Simulation summary

formula, case, functional, remark, magnitude of the difference between its faces' vacuum levels [eV]
isolated slab with 2 metal-atom layers built from bulk P42/nmc HfO2 in the (001) orientation, "H2O adsorbed on both surfaces at 2 per 25 Å² each, indexed to lattice parameters 3.6, 3.6 and 5.2 Å", PBEsol on r2SCAN+rVV10 geometries, "not checked against measurements; the film left that phase as it relaxed, and what it became depends on the search; sensitive to the arrangement of H", 0.01
isolated slab with 6 metal-atom layers built from bulk P42/nmc ZrO2 in the (110) orientation, "NH3 adsorbed on both surfaces at 1 per 26 Å² each, indexed to lattice parameters 3.6, 3.6 and 5.2 Å", r2SCAN on r2SCAN+rVV10 geometries, not checked against measurements; it may have no barrier to the lower form; sensitive to the arrangement of H; only metastable, 0.05